Calculated properties

rutile-type TiO2 with 2 substitutional Al on the Ti sublattice and 1 vacancy on the O sublattice per 16-formula-unit cell, min-energy config. found, (110) film, 50% of full strain to RuO2 lattice, SG Cm, ideal rutile axes, a ≤ b / r²SCAN+rVV10 (remark: not checked against measurements; the rutile cell can't hold a distortion that may lower it; for one orientation of the dopants; undoped rutile TiO2 comes out much too soft; includes local shifts around the defects) / mean polar off-centring of titanium along the a axis: 0.036 Å / site-averaged Ti polar displacement δ_b: 0.036 Å / site-averaged Ti polar displacement δ_c: 0.060 Å
InGaZnO4 (amorphous, low density, 5.53 g/cm³), O atom (bonded to 1 In, 1 Ga and 2 Zn at 1.90 to 2.18 Å), undefected host, quenched structure no. 7 / r²SCAN with semicore states (remark: such values missed their lab check; a learned potential made the glass; the sign means little, as η is near 1) / electric quadrupole coupling constant C_Q of the O-17 nucleus: 1.82 MHz
a Ge dangling bond (backed by two Si and one Ge) near the interface of SiO2 on relaxed Si0.25Ge0.75(001), 1.4 Å into the Si0.25Ge0.75 from interface 1, total charge 0, reaction: Ge• + H2O → Ge-OH + H / r²SCAN+rVV10 (remark: one path at one site in one model; the released atom ends up bonded, not free; not checked against measurements) / initial-state energy on the reaction path, measured from the bare neutral dangling bond and isolated H2O: -0.27 eV / transition-state energy relative to the isolated neutral dangling bond and gas-phase H2O: 1.18 eV / relative energy of the final state (zero: separated neutral dangling bond and H2O gas molecule): 0.23 eV
Ge-alloyed polar Pca2₁ ZrO2 with Ge on 6.25% of cation sites, coherently strained (111) film, +2% biaxial, disorder represented by one Zr30Ge2O64 quasirandom cell, single ferroelectric domain, 1-axis long, 3-axis parallel to the fluorite-referenced polarization / DFT (LDA) (remark: not checked against measurements) / e33: -2.13 C m⁻² / e31: -2.05 C m⁻² / e32: -2.41 C m⁻² / e15: -0.30 C m⁻² / e24: 1.10 C m⁻²